Computed values

Compound	Case	Theory	Remark	Result
bare NiSi (010) substrate (Pnma axes, b < a, c)	surface Ni atom (bonded to 4 Si, and to 2 C of the adsorbate; 0.3 Å above the adsorbate-free surface's top heavy atom) beside intact adsorbed thiophene, at a coverage of 0.89/nm²	RPBE ΔSCF on r²SCAN+rVV10 geometries	its lab check passed, but had no case like this; the thin slab distorts; the surface is metastable, as it has a lower form; its calibration, in a metal, may not carry over	nickel 2p3/2 electron binding energy below the Fermi level after calibration against a single experimental peak 853.19 eV
O impurity in a Σ3 [1$\bar{1}$0](112) symmetric tilt boundary of FCC Rh	interstitial site, solute coverage 2.83 atoms/nm²	LAK + Landauer transport	the same calculation in r2SCAN missed its lab check on pure metals' clean boundaries; the solute changed the boundary's structure; the functionals differ widely on the added resistance; may not be converged	increase in resistance-area product over the clean boundary 0.055 fΩ m²; RA product 0.402 fΩ m²; mean electron reflectance 48.4 %; Landauer conductance per unit cross-sectional area 1.203 ×10¹⁵ S/m²
gas-phase dissociation MeCp → C6H6 (SMILES CC1=CC=C[C]1) + H	parent molecule: methylcyclopentadienyl radical	r²SCAN-D4//ωB97X-D3(BJ)	not checked against measurements	energy required to break the bond at T = 0 K 4.69 eV
Ru(0001) with 1 ML of H in fcc sites	C atom (in C5H9N2, which has no bond to the surface; bonded to 3 H and N; one of 2 alike) of reacted 1,3-dimethylimidazol-2-ylidene (turned into C5H9N2 (with H from the slab, with no bond to the surface)), at a coverage of 0.99/nm²	r²SCAN+rVV10	other products may be lower	minimum C–H bond length 1.09 Å; largest bond length d(C–H) 1.10 Å; bonded C–N distance 1.45 Å; height above the topmost non-hydrogen atom of the adsorbate-free surface 3.5 Å